Calculated properties

HSE run on V3MoO6 [C2] finished: total magnetic moment per atom = 0.00 μB/atom
r2SCAN+rVV10 run on Hg7Cd24AuTe32 [P-43m] finished: total magnetic moment per atom = 0.00 μB/atom
r2SCAN+rVV10 run on Ba9In4 [I4/m] (remark: the magnetic order is undecided) finished: total magnetic moment per atom = 0.02 μB/atom
r2SCANh run on Ga2GeTe [I-42d] finished: total magnetic moment per atom = 0.00 μB/atom